## monoclinic CCl₃F₃Ge in C2/m, under uniaxial strain of +3% in the [100] direction
HSE06+D3 results
lattice constant a: 12.51 Å
lattice constant b: 9.338 Å
lattice constant c: 6.394 Å
density: 2.208 g/cm³
mean distance to the nearest neighbour: 1.713 Å
shortest distance from F to its first shell of neighbours: 1.341 Å

## tetragonal O in P4₂/mnm, P = 4 GPa
DFT-LDA results
magnetic moment: 0.95 μB per atom